{"compound": "tetragonal ZnTa2O6", "space_group": "#136", "system": "(100) surface plane, d_slab = 7.1 Å", "method": "r²SCAN", "ionization potential [eV]": 7.72}
{"compound": "Co3RuNi4Si4", "space_group": "Pm", "method": "r²SCAN", "polycrystalline Poisson's ratio ν (Hill average)": 0.316, "isotropic aggregate VP [km s⁻¹]": 6.438, "polycrystalline shear wave velocity [km s⁻¹]": 3.337, "θD from elastic constants [K]": 499.2}
{"compound": "cubic LiCa2TcH6", "space_group": "#225", "system": "neutral oxygen interstitial (O_i), supercell size: 40 atoms, reference: pure elements", "method": "LDA", "remark": "doubtful: it includes the strain energy of another functional's geometry", "defect formation energy [eV]": -3.94}
{"compound": "trigonal CaScCu2Ge2", "space_group": "#164", "method": "HSE06", "electronic density of states near the Fermi level (within about 0.2 eV) [states/eV per atom]": 0.338}
{"compound": "rhombohedral Rh3Te8", "space_group": "#148", "system": "substitutional selenium on the tellurium site (Se_Te) (4-fold site), sublattice concentration 1/24", "method": "HSE06", "remark": "doubtful: it includes the strain energy of another functional's geometry", "ΔE_sub [eV]": 0.27}
{"compound": "RhAuGa3", "space_group": "C2/m", "system": "(110) surface, 4.4 Å film", "method": "r²SCAN", "average nearest-neighbour interatomic distance [Å]": 2.456, "vertical distance between the film's topmost and bottommost nuclei [Å]": 3.113, "minimum nearest-neighbour distance [Å]": 2.384}
{"compound": "BiAsSe3", "space_group": "R3m", "system": "sheet, 2 layers", "method": "r²SCAN", "calculated Eg (direct) [eV]": 0.785}
{"compound": "PdCuZnAl", "system": "(110) film, about 11 Å thick, with Ga for the outermost Al", "method": "HSE06", "work function [eV]": 4.74}
{"compound": "ZrV2Ge2", "space_group": "P4/mbm", "method": "r²SCAN", "formation energy [eV atom⁻¹]": -0.39}
{"compound": "Fe7Ni2", "system": "(0001) surface slab, approximately 7 Å thick, {111} in cubic notation, with manganese replacing the outermost iron", "method": "HSE06", "electronic density of states near the Fermi level (within about 0.2 eV) [states/eV per atom]": 0.274, "spin polarization near EF [%]": -15.59, "largest local spin magnetic moment μ_spin [μB]": 4.363}
{"compound": "cubic MgIrCuAl", "space_group": "#216", "system": "substitutional palladium on the iridium site (Pd_Ir), sublattice concentration 1/8", "method": "GGA-PBEsol", "remark": "doubtful", "electronic density of states near the Fermi level (within about 0.4 eV) [states/eV per atom]": 0.371}
{"compound": "tetragonal BaPd2GeAs", "space_group": "#139", "system": "(100) surface plane, d_slab = 8.8 Å", "method": "r²SCAN+rVV10", "E_surf [J/m2]": 1.17}
{"compound": "tetragonal Np2Rh2In", "space_group": "#127", "system": "(100) surface plane, d_slab = 3.7 Å", "method": "r²SCAN", "work function [eV]": 2.91}
{"compound": "InAlP2", "space_group": "Cm", "system": "Ge substituting for P (site 1 of 6), 1 in 18", "method": "HSE06", "calculated maximum gap around the Fermi energy [eV]": 1.502, "calculated gap between the highest occupied and lowest unoccupied levels [eV]": 0.000, "experimental value": "Al0.5In0.5P (alloy, F-43m): smallest direct gap 2.61 eV (film, 6e+17 carriers per cm³, p-type cladding layer in laser structure, photoreflectance)"}
{"compound": "orthorhombic LaPt2Ge", "space_group": "#63", "method": "SCAN+rVV10", "electronic density of states near the Fermi level (within about 0.2 eV) [states/eV per atom]": 0.652}
{"compound": "Ca3AlO", "space_group": "Pm-3m", "system": "Na substituting for Ca, 1 in 24", "method": "GGA-PBEsol", "remark": "doubtful", "ΔE_sub [eV]": 1.17}
{"compound": "monoclinic MoRh4", "space_group": "#12", "system": "substitutional tungsten on the molybdenum site (W_Mo), sublattice concentration 1/6", "method": "r²SCAN", "electronic density of states near the Fermi level (within about 0.4 eV) [states/eV per atom]": 1.086}
{"compound": "Ti3W4", "system": "(0001) surface slab, approximately 13 Å thick, {111} in cubic notation, with rhenium replacing the outermost tungsten", "method": "optB86b-vdW", "electronic density of states near the Fermi level (within about 0.2 eV) [states/eV per atom]": 1.101}
{"compound": "Hf3Si", "system": "(100) film, about 11 Å thick, with Zr for the outermost Hf", "method": "HSE06", "work function [eV]": 3.60}
{"compound": "tetragonal NbGeAs", "space_group": "#129", "system": "neutral germanium self-interstitial (Ge_i), simulation box of 24 atoms", "method": "r²SCAN", "greatest distance moved by any host atom [Å]": 0.328}
{"compound": "trigonal MgCd2Se3", "space_group": "#164", "system": "(10-10) surface plane, d_slab = 10.3 Å", "method": "GGA-PBEsol", "ionization potential [eV]": 4.98}
{"compound": "tetragonal RuIr2Co", "space_group": "#123", "system": "(110) surface plane, d_slab = 7.5 Å", "method": "r²SCAN", "remark": "doubtful", "net spin moment [μB/atom]": 0.46}
{"compound": "trigonal AuCu5Sn6", "space_group": "#162", "system": "(11-20) surface plane, d_slab = 3.6 Å", "method": "PET-OMat-S (machine-learned potential)", "E_surf [J/m2]": 0.61}
{"compound": "cubic Ra2YMoO6", "space_group": "#225", "system": "(110) surface plane, d_slab = 11.9 Å", "method": "HISS", "remark": "doubtful: it includes the strain energy of another functional's geometry", "E_surf [J/m2]": 1.09}
{"compound": "KNaMoO2F4", "space_group": "P4/nmm", "system": "(100) surface, 12.0 Å film", "method": "HSE06", "remark": "doubtful: the cells may differ in a second way, such as a distortion that only some of them made, so their differences needn't come from the stated change", "calculated Eg (direct) [eV]": 4.624}
{"compound": "β-Y2Si2O7", "space_group": "C2/m", "system": "Li substituting for Si, 1 in 6", "method": "HSE06", "calculated maximum gap around the Fermi energy [eV]": 3.598, "calculated gap between the highest occupied and lowest unoccupied levels [eV]": 1.351, "total magnetic moment per cell [μB]": 3, "largest local spin magnetic moment μ_spin [μB]": 0.783}
{"compound": "hexagonal MgZrAl", "space_group": "#189", "system": "(10-10) surface plane, d_slab = 13.6 Å", "method": "r²SCAN+rVV10", "work function [eV]": 3.94}
{"compound": "SnS2", "space_group": "R-3m", "method": "HSEsol", "calculated maximum gap around the Fermi energy [eV]": 2.164, "calculated gap between the highest occupied and lowest unoccupied levels [eV]": 2.164, "experimental value": "SnS2 (berndtite, P-3m1): band gap 2.1 eV"}
{"compound": "NbNi3", "space_group": "P63/mmc", "system": "(0001) surface, 8.5 Å film", "method": "TASK", "work function [eV]": 4.53}
{"compound": "hexagonal Sr4Pd5Zn3", "space_group": "#187", "system": "substitutional mercury on the zinc site (Hg_Zn) (site 2 of 2), sublattice concentration 1/9", "method": "GGA-PBEsol", "electronic density of states near the Fermi level (within about 0.4 eV) [states/eV per atom]": 0.374}
{"compound": "MnP-type NiSi", "space_group": "#62", "method": "r²SCAN", "electronic density of states near the Fermi level (within about 0.4 eV) [states/eV per atom]": 0.260, "Hill-averaged shear modulus GH [GPa]": 91.13, "isotropic Young's modulus in the Voigt–Reuss–Hill (VRH) scheme [GPa]": 234.3, "polycrystalline Poisson's ratio ν (Hill average)": 0.285, "isotropic aggregate VP [km s⁻¹]": 7.081, "polycrystalline shear wave velocity [km s⁻¹]": 3.880, "experimental value": "NiSi (Pnma): Young's modulus 132 GPa (average for polycrystalline thin film)"}
{"compound": "B11 TiAg", "space_group": "P4/nmm", "system": "Na substituting for Ti, 1 in 16", "method": "r²SCAN+SOC", "remark": "doubtful: it includes the strain energy of another functional's geometry", "ΔE_sub [eV]": 2.57}